formula	space group	case	method	DOS near E_F (about ±0.2 eV) [states/eV per atom]	spin polarisation in the vicinity of the Fermi level [%]	largest on-site spin moment [Bohr magnetons]
tetragonal Rh₅Fe₄Mg	P4/mmm	(110) surface plane, 6.3 Å film	PBEsol	0.863	-19.11	3.235